crystal, space group, system, method, result
Rb4PtBi2, C2/m, -, DFT-HSE06, computed band-gap energy 0.05 eV
"Si: the Si(001) surface with 1 Br, 1 Cl and 2 H added, structure 71cc8a", -, -, our DFT code (PBEsol), energy relative to the initial configuration -2.11 eV
RbLuZnTe3, Cmcm, -, DFT-HSE06, computed band-gap energy 2.08 eV
"SiGe alloy (Ge content: 45%, B concentration: 10^19.87/cm³, growth: 900 °C in 10^0 bar hydrogen, post-growth anneal: 625 °C)", -, -, VASP (PBEsol with hybrid band edges), log10 of the free hole concentration p in cm⁻³ 19.87; solute supersaturation Δμ 0.257 eV
Ca2IrGaC6, P-6m2, -, DFT-r2SCAN, formation energy -0.30 eV atom⁻¹
(001) Rb2CuHS2 surface, P2_1/m, -, r2SCAN+rVV10, surface energy γ 0.16 J/m^2
"SiO2: α-quartz with 1 B added, and 1 O and 1 Si removed, in charge state −1, structure 17e48a", -, -, our DFT code (PBEsol), energy relative to the initial configuration -4.06 eV
NbRh, Pmma, -, DFT-PBE, formation energy -0.40 eV atom⁻¹
ThInPo, Pnma, -, DFT-r2SCAN, magnetic moment per atom 0.00 μB per atom
double perovskite Sr2AlTaO6, -, -, DFT-r2SCAN, ρ 6.74 g/cm3; energy above the convex hull of competing phases -60 meV/atom; cohesive energy Ec 6.59 eV atom⁻¹
AO-terminated BaZrO3 in contact with SrIrO3 at +0% strain, -, -, PBEsol slabs in finite fields, SiO₂-equivalent thickness of the capacitor 2.85 Å
Ca3BN3, P63/m, -, DFT-r2SCAN, magnetic moment per atom 0.00 μB per atom
Pb2OS, P4/nmm, -, r2SCAN with spin-orbit coupling, "r2SCAN spin splitting at the valence band maximum 0.000 meV; Rashba parameter at the VBM (r2SCAN) 0.00 eV Å; CB-edge spin splitting Δc from r2SCAN 0.000 meV; αR (CBM, r2SCAN) 0.00 eV Å; valley splitting Δv of the valence band edge at the r²SCAN level 0.000 meV"
CaSc2Se4, Pnma, -, DFT-HSE06, computed band-gap energy 1.75 eV
Si(O)–O–Si dimer capped with H3CO on the left and H on the right (+1% strain), -, -, DFT-PBE, strain and steric energy penalty 0.54 eV per dimer
Li3NbSe4, P-43m, -, DFT-HSE06, computed smallest valence-to-conduction band separation at the same k-point 3.39 eV
KLiZnO2, C2/m, "neutral Zn monovacancy (V_Zn), Zn-rich limit", DFT-r2SCAN, E_form 5.00 eV
CsSc4Ru2Te, P4/nmm, -, DFT-PBE, formation energy -0.59 eV atom⁻¹
"heavily phosphorus-doped surface layer (4×10²⁰ cm⁻³, initially 40 nm deep) in silicon with 2×10¹⁸ cm⁻³ background boron after 0.001 s of diffusion at 1165 °C", -, -, our DFT code (PBEsol), sheet rho 132 Ω/sq; active dopant concentration at zero depth 30.6 10¹⁹ cm⁻³
RhMg (B2) evaluated at 0.97 on the Mg-richness scale, -, -, PBE surface energies in the Wulff construction, {100} area fraction 100 %
CrB-type HfAl, Cmcm, -, DFT-r2SCAN, mean atomic volume 18.8 A^3/atom
CuHg4Te5, Imm2, ISPIN = 1, DFT-PBE, ρ 7.34 g/cm3; cohesive energy Ec 1.76 eV atom⁻¹; total DOS at the Fermi energy 0.37 per eV per atom
K2BeZnP2, Pmmn, -, r2SCAN+rVV10, magnetic moment per atom 0.00 μB per atom
(100) Sc2CO surface, I4_1/amd, -, DFT-r2SCAN, surface energy γ 1.31 J/m^2